- RaPo(100) surface (space group Fm-3m, #225): the study of adsorption in HSE06+D4 (starting from r2SCAN+rVV10's structures) S* adsorption energy ΔE_ads (hybrid DFT, HSE06+D4) 0.23 eV
- Zn2SbN3 (zinc antimony nitride) (space group Imm2, #44), (100) face: the study of adsorption in HSE06+D4 (starting from r2SCAN+rVV10's structures) S* adsorption energy ΔE_ads (hybrid DFT, HSE06+D4) 0.01 eV